Computed values

Within HSE06 at r2SCAN's lattice, P_O in alpha-quartz silicon dioxide (charge -1, C1 symmetry, atom: the defect's P, with 2 Si as neighbours) is found to have a single-atom (Einstein) wavenumber (stiffest axis, with all other atoms held) of 495 cm-1.
the aqueous cleavage of the Si-Si bond of SiH3-SiH3 (a cluster model of silicon) by F⁻ with NH4⁺ (1 M pre-complexed etchant, +3 explicit H2O, associative route) was studied in ωB97M-V/C-PCM//B3LYP-D4 (remark: this method missed its lab check), where its Gibbs energy of the product complex relative to the separated reactants (25 °C) equals -43.5 kJ/mol.
the gas-phase dissociation GeCp(OH)⁻ (rearranged) → GeCp⁻ (rearranged) + OH was studied in ωB97M-V//ωB97X-D3(BJ) (remark: not checked against measurements), where its dissociation energy at 0 K equals 4.02 eV.
an added oxygen atom in amorphous Ti42Si8N50 (in one cell, at the most stable site, with nearby atoms Si 1.61, Ti 1.87, N 2.56 Å away, without zero-point energy) was studied in DFT (r2SCAN) (remark: not checked against measurements; a learned potential made the glass), where its solution energy at the most stable site (per atom, from triplet O2 gas) equals -4.95 eV.
C bound to the Au vacancy in purple gold [Fm-3m] (C in 6-fold Al coordination) was studied in DFT (r2SCAN), where its vibrational energy ħω of C in the fixed host (lowest of three modes) equals 23 meV, its vibrational energy ħω of C in the fixed host (middle of three modes) equals 33 meV and its vibrational energy ħω of C in the fixed host (highest of three modes) equals 36 meV.
a rutile cell of 8 TiO2 formula units in which 1 Y and 1 Sb occupy Ti sites (energetically most favorable arrangement found, stress-free (C2), referred to the ideal rutile cell with a ≤ b) was studied in DFT (LDA) (remark: the same calculation in PBEsol on the r2SCAN+rVV10 structure missed its lab check), where its optical permittivity along a equals 6.06, its optical permittivity along b equals 6.06 and its optical permittivity along c equals 6.84.
The reaction C6H9* + H2 → hexyne + H* at a full inhibitor layer of 3-hexyne (bound by hexyne → C6H9* + ½ H2; 2.7 per nm²) on clean Cu(111) (A = 1.48 nm² per cell) was studied in r2SCAN+rVV10 (remark: this method missed its lab check on layers' densities and losses), where its reaction energy (from the separated reactants to the adsorbed products) equals -1.27 eV, its reaction energy (from the separated reactants to the separated products) equals 0.48 eV and its desorption energy of the gaseous product equals 1.75 eV.
Within r2SCAN + transition-state theory with a kT/h prefactor, a Ga DB backed by three N atoms near the interface of Si3N4 with the polar faces of GaN (0.6 Å into the GaN from interface 1, the Ga face, (0001), of GaN against Si3N4, total charge +1, reaction: Ga-H + H on an anion → bare Ga + H2) (remark: one path at one site in one model; not checked against measurements) is found to have a log10 of the zero-point-corrected forward rate per second (at 125 °C) of -2.1, a log10 of the zero-point-corrected forward rate per second (at 400 °C) of 4.2, a log10 of the zero-point-corrected reverse rate per second (at 125 °C) of 8.7 and a log10 of the zero-point-corrected reverse rate per second (at 400 °C) of 10.7.